Simulation summary

[DFT (PBE)] PdNiAlBi [Pmn21], (100) surface, 8.3 Å film: electron work function = 4.3 eV
[DFT (PBE)] MoFeP [Pnma], (010) surface, 3.6 Å film (remark: doubtful): electron work function = 4.7 eV
[DFT (PBEsol)] Al₂Cu(10-10) slab [P-3m1], film 7.5 angstroms in thickness: electron work function = 4.0 eV
[DFT (r2SCAN)] CsCl-type cobalt aluminide(110) slab, film 8.0 angstroms in thickness: electron work function = 4.9 eV
[DFT (PBEsol)] AlB2-type magnesium diboride(11-20) slab, film 7.7 angstroms in thickness: electron work function = 4.5 eV
[DFT (PBE)] Li₄Mg(100) slab [C2/m], film 13.7 angstroms in thickness: electron work function = 3.1 eV
[DFT (PBEsol)] RhCo [P-6m2], (11-20) surface, 6.5 Å film: electron work function = 4.5 eV
[AM05] D019 WCo3 [P63/mmc], (0001) surface, 4.1 Å film: electron work function = 4.7 eV
[DFT (PBEsol)] NaCrSe2 [R-3m], (11-20) surface, 7.4 Å film: electron work function = 4.1 eV
[DFT (PBEsol)] NbCu(11-20) slab [P6₃/mmc], film 6.0 angstroms in thickness: electron work function = 4.0 eV
[HSE03] Ga₃NAs₂(100) slab [I-4m2], film 7.6 angstroms in thickness (remark: doubtful: the step to a band edge, which was taken from another method's bands, may not hold here): electron work function = 4.8 eV
[AM05] L12 PdNi3 [Pm-3m], (111) surface, 6.3 Å film: electron work function = 4.9 eV